DFT results

CoGaAl (Imma, orthorhombic) by r²SCAN -> V/N 14 Å^3/atom
LuNbO3 (R-3) by r²SCAN (remark: the magnetic order is undecided) -> net spin moment 0.1 μB per atom